Compound  Symmetry  System  Theory  Remark  Surface formation energy [J m⁻²]
InGa3AlP5  Imm2  (100) surface, 5.9 Å film  r2SCAN  -  0.94
Sn3Se4  C2/m  (110) surface, 3.8 Å film  PBEsol  -  0.36
SrZnGa2Sn  Imm2, orthorhombic  (1 0 0) surface, film 8.9 angstroms in thickness  HSE06  doubtful: it includes the strain energy of another functional's geometry  0.59
BaBiS2F  P4/nmm, tetragonal  (1 0 0) surface, film 10.5 angstroms in thickness  SevenNet-l3i5 (machine-learned potential)  -  0.41
ordered GaAs0.5Sb0.5  Pmn21, orthorhombic  (1 0 0) surface, film 8.3 angstroms in thickness  PET-MAD-S 1.6+D3(BJ) (machine-learned potential)  -  0.72
Ba3Sr  C2/m  (100) surface, 9.2 Å film  PET-MAD-S 1.6 (machine-learned potential)  -  0.31
Ti4Mo  P21/m, monoclinic  (0 1 0) surface, film 8.7 angstroms in thickness  BEEF-vdW  doubtful: it includes the strain energy of another functional's geometry  1.96
SrOs2O6  P-31m, trigonal  (10-11) surface, film 10.2 angstroms in thickness  LDA  doubtful: it includes the strain energy of another functional's geometry  1.07
Pt3Au2Cu4  C2/m, monoclinic  (0 0 1) surface, film 15.6 angstroms in thickness  PET-OMat-S (machine-learned potential)  -  1.83
Pd5Au4Bi  P4/mmm, tetragonal  (1 1 0) surface, film 7.1 angstroms in thickness  HISS  doubtful: it includes the strain energy of another functional's geometry  0.95
Zr3Rh2AuAl3  P-62m, hexagonal  (10-10) surface, film 18.8 angstroms in thickness  HSE06  doubtful: it includes the strain energy of another functional's geometry  2.17
PtPd5Cu6  Cmmm  (010) surface, 18.9 Å film  HSEsol  doubtful: it includes the strain energy of another functional's geometry  1.66
Ti2AgCu3  P3m1, trigonal  (11-20) surface, film 4.0 angstroms in thickness  PBEsol  -  1.62
Mg2AuAg  Fm-3m, cubic  (1 1 0) surface, film 13.9 angstroms in thickness  LDA  doubtful: it includes the strain energy of another functional's geometry  1.20
Sc2SbBi  Pbcm, orthorhombic  (1 0 0) surface, film 8.3 angstroms in thickness  MACE-MPA-0 (machine-learned potential)  -  0.76
CuIrS2  C2/m, monoclinic  (1 0 0) surface, film 5.8 angstroms in thickness  PET-OMAD-S (machine-learned potential)  doubtful: the cells may differ in a second way, such as a distortion that only some of them made, so their differences needn't come from the stated change  0.95
ordered Hg0.4Zn0.6Se  Imm2, orthorhombic  (1 0 0) surface, film 8.2 angstroms in thickness  r2SCAN+SOC  doubtful: it includes the strain energy of another functional's geometry  0.30
Cd4SnSe5  I4/mmm, tetragonal  (1 0 0) surface, film 4.0 angstroms in thickness  PET-MAD-S 1.6 (machine-learned potential)  -  0.31
PdNi5  P-6m2, hexagonal  (11-20) surface, film 6.3 angstroms in thickness  HSE06  doubtful: it includes the strain energy of another functional's geometry  1.29
NdCuGa3  I4mm, tetragonal  (1 0 0) surface, film 4.2 angstroms in thickness  PBEsol  -  1.23
K2CdSbH  P21/m, monoclinic  (1 0 0) surface, film 21.2 angstroms in thickness  LAK  doubtful: it includes the strain energy of another functional's geometry  0.18
Zr3GaN  Cmcm, orthorhombic  (1 1 0) surface, film 6.4 angstroms in thickness  PBEsol  -  2.23
Sc2In2S  R-3m, rhombohedral  (11-20) surface, film 5.2 angstroms in thickness  r2SCAN  -  0.93
Ca2NbN3  C2/c, monoclinic  (0 0 1) surface, film 10.5 angstroms in thickness  HSE06  -  1.37